First-principles data

hexagonal SrInBi (P6₃/mmc, no. 194), on the lattice of SrAgBi | PBE+D3(BJ) | density of states within about 0.2 eV of the Fermi level 0.585 states/eV per atom
WReS3Se (P3m1) | PBE+D3(BJ) | density of states within about 0.2 eV of the Fermi level 0.464 states/eV per atom | spin polarisation near the Fermi level 18.92 % | largest spin moment on one atom 0.445 μB
tetragonal Mn₆RuPdN₂ (P4/mmm, no. 123), +0.75% biaxial strain in the (001) plane | PBEsol (remark: doubtful) | density of states within about 0.2 eV of the Fermi level 0.776 states/eV per atom | spin polarisation near the Fermi level 12.14 % | largest spin moment on one atom 3.258 μB
orthorhombic TaWNb₂P₄ (Amm2, no. 38) | revTPSS | density of states within about 0.2 eV of the Fermi level 0.311 states/eV per atom
Mo, at 12 GPa | r2SCAN | density of states within about 0.2 eV of the Fermi level 0.566 states/eV per atom | mean Fermi velocity 8.571 10⁵ m/s
trigonal CV₂ (P3̄m1, no. 164), +1.5% biaxial strain in the (0001) plane | r2SCAN | density of states within about 0.2 eV of the Fermi level 0.441 states/eV per atom | mean Fermi velocity 2.313 10⁵ m/s | energy relative to the unstrained cell 8.399 meV/atom | mean in-plane stress, positive in tension 8.028 GPa
tetragonal RhNiAl₂ (P4/mmm, no. 123), -1.2% biaxial strain in the (001) plane | RPBE | density of states within about 0.2 eV of the Fermi level 0.427 states/eV per atom | mean Fermi velocity 4.773 10⁵ m/s | energy relative to the unstrained cell 1.573 meV/atom | mean in-plane stress, positive in tension -1.831 GPa
Cu2CoGa (Fm-3m) | PBEsol (remark: doubtful) | density of states within about 0.2 eV of the Fermi level 0.749 states/eV per atom | mean Fermi velocity 3.871 10⁵ m/s | spin polarisation near the Fermi level -34.78 %